Ra2HgF6 [Immm] was studied in r²SCAN, where its effective electron mass in the a direction equals 0.61 m0, its electron effective mass along [010] equals 0.72 m0 and its electron effective mass along c equals 0.77 m0.

PdPtCu6 [P4/mmm] was studied in r²SCAN, where its Re(ε) at 633 nm equals -11 and its imaginary dielectric function ε_2(633 nm) equals 18.

Within r²SCAN, KPdRhF6 [Imma] is found to have a volume of 16.1 Å3/atom.

Within r²SCAN, Ra2PdAmO6 [Fm-3m] is found to have a volume of 15.1 Å3/atom.